compound	symmetry	method	plasma frequency ωp [eV]	rms Fermi velocity ⟨v_F²⟩^(1/2) [×10⁵ m/s]	interconnect figure of merit ρλ [×10⁻¹⁶ Ω m²]	smallest principal plasma frequency [eV]	Drude plasma energy (maximum over directions) [eV]	figure of merit ρλ along the optimal transport axis [×10⁻¹⁶ Ω m²]
monoclinic ScPd4Cu	C2/m	r²SCAN	4.33	5.73	16.4	3.45	5.06	12.5